compound	case	theory	remark	result
aqueous-phase ligand exchange [Ga(C₂O₄)(H₂O)₄]⁺ + C₂O₄²⁻ → [Ga(C₂O₄)₂(H₂O)₂]⁻ + 2 H₂O	ligand, in any protonation state: oxalate	ωB97M-V/SMD//B3LYP-D4 with no outer waters	this method missed its lab check; the method's mean absolute error on like measurements is 8.1 log units	lg K for complex formation at 25 °C 20.5; standard Gibbs energy of reaction (ΔrG°) at 25 °C -117.2 kJ/mol
Ru(101̄1) with one top-layer Ru atom replaced by B	-	rev-vdW-DF2	-	B z-coordinate relative to the top atoms of the clean slab (positive towards vacuum) -0.48 Å; B displacement from the ideal lattice site 0.48 Å; nearest-neighbor B–Ru distance 2.16 Å; q_Bader(B) -0.21 e; largest shift in a host atom's position 0.11 Å
gas-phase reaction between NbI₅ and SiH₂ yielding the insertion product Nb(SiH₂I)I₄	-	PBE0-D3(BJ)//ωB97X-D3(BJ)	the same calculation in ωB97M-V missed its lab check on transition metals' reaction enthalpies; the bond is only partly broken in the product	enthalpy change from reactants to products at 298 K -260.4 kJ/mol
aqueous oxidation of the Si-H bond of Si(OSiH3)3-H (a cluster model of silicon's native oxide) by H2O2 with F⁻	stepwise oxidation by 1 molar preassociated etchant with 3 added explicit waters	ωB97M-V/SMD//B3LYP-D4	this method missed its lab check; the change with temperature is unreliable; probably too high, as this functional overestimates saddles with a long O-O bond	Gibbs free energy barrier at 80 °C (largest rise from the reactants or any preceding minimum) 125.3 kJ/mol; base-10 logarithm of the per-bond Eyring rate in s⁻¹ at 80 °C and a pre-associated etchant concentration of 1 mol L⁻¹ -5.7